Calculated properties

We ran r²SCAN on PbTiO₄ (I4₁md, #109) and found that its lattice parameter a is 6.743 Å and its c is 6.410 Å.

When neutral V_Ra in MnRa₂F₆ (P3̄m1, #164) (periodic cell with 27 atoms) is calculated with r²SCAN, the average outward relaxation of the first-neighbor shell around the defect is 0.173 Å and the displacement d_max of the most displaced host atom is 0.227 Å.

When Nb_Pd in CdI2-type palladium ditelluride (1-in-9 replacement) is calculated with PBEsol, the density of states within about 0.4 eV of the Fermi energy is 0.489 states/eV per atom.

When BiAcLi₂RbSb (C2/m, #12) is calculated with HSE06, the ΔH_f is -0.88 eV atom⁻¹.

We ran r²SCAN on a neutral B interstitial in CoPd8 (I4/mmm) (27-atom cell) (remark: doubtful) and found that its degree of spin polarisation around E_F is -26.95 % and its net spin magnetic moment per cell is 11.66 μ_B.

When Nb6CN2 (P-31m) is calculated with HSE06, the computed bandgap energy is 0.00 eV.

When a two-dimensional (2D) nanosheet of ReMoS₃Te (Pmn2₁, #31) (1L) is calculated with MS-B86bl (remark: doubtful: the differences between the cells may be largely numerical noise or rounding), the density of states within about 0.2 eV of the Fermi energy is 0.629 states/eV per atom.

We ran PBEsol on a (110)-oriented GaInLaCa surface (F4̄3m, #216) (8.0 Å thick) and found that its density of states within about 0.2 eV of the Fermi energy is 0.739 states/eV per atom.